First-principles data

wz-ZnS with a cation-site Ca concentration of 4.17%, stress-free, one quasi-random Zn46Ca2S48 cell, single domain; r²SCAN+rVV10; frozen-ion piezoelectric stress coefficient e33 -0.70 C m⁻²; e33 − e33^(0), with e33^(0) the clamped-ion term 1.04 C m⁻²; clamped-ion C33 179 GPa
Y/W co-substituted Pca2₁ HfO2 (Y on 6.25% of cation sites, W on 3.12% of cation sites), stress-free, one quasi-random Hf29Y2WO64 cell, single domain, axis 1 the long one and 3 along the polarization as counted from fluorite; r²SCAN+rVV10; frozen-ion piezoelectric stress coefficient e33 0.62 C m⁻²; e33 − e33^(0), with e33^(0) the clamped-ion term -2.07 C m⁻²; clamped-ion C33 449 GPa
Sr/Nb co-substituted Pca2₁ HfO2 (Sr on 3.12% of cation sites, Nb on 6.25% of cation sites), stress-free, one quasi-random Hf29Nb2SrO64 cell, single domain, axis 1 the long one and 3 along the polarization as counted from fluorite; r²SCAN+rVV10; frozen-ion piezoelectric stress coefficient e33 0.62 C m⁻²; e33 − e33^(0), with e33^(0) the clamped-ion term -2.04 C m⁻²; clamped-ion C33 446 GPa
neodymium-doped ZrO2 in the polar Pca2_1 phase, Nd on 6.25% of cation sites with compensating V_O on 1.56% of O sites, (111) film at -2% biaxial strain, one quasi-random Zr30Nd2O63 cell, single domain, axis 1 the long one and 3 along the polarization as counted from fluorite; r²SCAN+rVV10 (remark: functionals disagree widely); frozen-ion piezoelectric stress coefficient e33 0.61 C m⁻²; e33 − e33^(0), with e33^(0) the clamped-ion term -2.50 C m⁻²
wurtzite GaN with Sr on 8.33% of the cation sites and Zr on 8.33% of the cation sites, stress-free, one quasi-random Ga40Sr4Zr4N48 cell, single domain; r²SCAN+rVV10; frozen-ion piezoelectric stress coefficient e33 -0.87 C m⁻²; e33 − e33^(0), with e33^(0) the clamped-ion term 1.79 C m⁻²; clamped-ion C33 394 GPa